First-principles data

AlGaIn2N4 (space group Cm) (+2% (001) biaxial strain) was studied in HSE06@PBE, where its calculated Eg^dir equals 1.643 eV.